Calculated properties

formula, symmetry, system, theory, remark, result
cubic TaIrSi (tantalum iridium silicide), F4̄3m, -, WC, -, electron effective mass 0.25 m_e
MgZn2O3, I-4m2, -2% biaxial strain in the (001) plane, r2SCAN, -, length of lattice vector a 3.172 angstrom; lattice parameter c 13.97 angstrom; density 4.798 g/cm3; nearest-neighbor distance averaged over all atoms 1.963 angstrom; smallest first-neighbour distance of oxygen 1.954 angstrom; maximum first-shell bond length around oxygen 1.976 angstrom
monoclinic FePTe, P2₁/c, -, HSE06, -, volume 16 Å³ per atom
Gd2Si2O7, C2/m, +0.75% biaxial strain in the (100) plane, MACE-MPA-0 (machine-learned potential), without LO-TO splitting, ω_max(Γ) 1021 cm^-1
TaNbSi2P2, P4mm, -, BEEF-vdW, -, DOS near E_F (about ±0.2 eV) 0.256 states/eV per atom
chalcopyrite ZnSnN2, I-42d, -, PBEsol+SOC, -, volume 13 Å³ per atom
GdIr2Si2, I4/mmm, -2% biaxial strain in the (001) plane, r2SCAN, -, DOS near E_F (about ±0.4 eV) 0.296 states/eV per atom; maximum phonon frequency at Γ (simulation cell) 475.0 cm^-1; largest atomic spin magnetic moment 7.179 μ_B; ΔE vs. the undeformed cell 17.55 meV/atom; mean biaxial stress (tension positive) -8.680 GPa
BaV2PdO8, P-3, -, SevenNet-l3i5 (machine-learned potential), -, volume 15 Å³ per atom
orthorhombic Cs₄Au₂SbAs, Amm2, -, PBEsol+D3(BJ), -, electron effective mass 0.35 m_e
orthorhombic La₂Pd₂Ge (lanthanum palladium germanide), Immm, -, PBEsol, doubtful, directionally averaged bare plasma frequency 2.689 eV
cubic NiPtGe (nickel platinum germanide), F4̄3m, -, SCAN, -, DOS near E_F (about ±0.2 eV) 0.528 states/eV per atom; average Fermi velocity 5.292 10⁵ m/s
BaAuCu, P-6m2, -, BLYP, -, volume 28 Å³ per atom